Calculated properties

* orthorhombic Ba2MgP2 [Ibam], calculated at 600 K: r2SCAN+rVV10 median mean free path of heat-carrying phonons 13 nm, median heat-carrier speed 2.0 km/s, median lifetime of heat-carrying phonons 5.3 ps
* monoclinic Cr2S4V [Cm], calculated at 300 K: DFT-r2SCAN median mean free path of heat-carrying phonons 56 nm, median heat-carrier speed 3.4 km/s, median lifetime of heat-carrying phonons 15 ps
* benitoite-type BaO9Si3Sn, calculated at 300 K: DFT-r2SCAN median mean free path of heat-carrying phonons 39 nm, median heat-carrier speed 3.0 km/s, median lifetime of heat-carrying phonons 10 ps
* orthorhombic ordered Sr0.25Ca0.75S [Cmmm], calculated at 600 K: DFT-r2SCAN median mean free path of heat-carrying phonons 22 nm, median heat-carrier speed 3.2 km/s, median lifetime of heat-carrying phonons 7.0 ps
* CdI2-type I2V, calculated at 600 K: r2SCAN+U+rVV10 median mean free path of heat-carrying phonons 22 nm, median heat-carrier speed 1.8 km/s, median lifetime of heat-carrying phonons 9.9 ps
* rhombohedral AlF6Rh [R-3], calculated at 600 K: DFT-r2SCAN median mean free path of heat-carrying phonons 19 nm, median heat-carrier speed 3.8 km/s, median lifetime of heat-carrying phonons 4.7 ps
* trigonal B2F2O3Sn [P31m], calculated at 600 K: r2SCAN+rVV10 median mean free path of heat-carrying phonons 13 nm, median heat-carrier speed 3.0 km/s, median lifetime of heat-carrying phonons 4.1 ps
* monoclinic As2O9Zr2 [C2/m], calculated at 300 K: DFT-r2SCAN median mean free path of heat-carrying phonons 13 nm, median heat-carrier speed 2.7 km/s, median lifetime of heat-carrying phonons 4.1 ps